crystal	symmetry	functional	remark	mixing energy relative to SnCu and SnAg in the P63/mmc structure [meV atom⁻¹]
Sn-Cu-Ag compound Sn$_{6}$CuAg$_{5}$	R-3, rhombohedral	AM05	doubtful: it includes the strain energy of another functional's geometry	8.953
Sn-Cu-Ag compound Sn$_{3}$Cu$_{2}$Ag	R-3c, rhombohedral	r2SCAN-L	doubtful: it includes the strain energy of another functional's geometry	26.91
Sn-Cu-Ag compound Sn$_{3}$CuAg$_{2}$	R-3c, rhombohedral	r2SCAN-L	doubtful: it includes the strain energy of another functional's geometry	29.89